compound  system  method  remark  doping-induced shift of the lowest level of the split conduction band edge [eV]  spectral weight (split conduction band edge, lowest level) [%]  energy of the second-lowest split conduction-band-edge level in the doped crystal relative to the undoped edge [eV]  spectral weight of the second-lowest sublevel of the split CBM [%]
aluminum-doped germanium (Fd-3m) with a substitutional dopant concentration of 2.0×10²⁰ cm⁻³ (0.463 at.%)  neutral dopants arranged periodically, fixed undoped r2SCAN cell, without spin-orbit interaction, E_c evaluated at L  TASK on r2SCAN geometries  not checked against measurements  0.012  75  0.060  24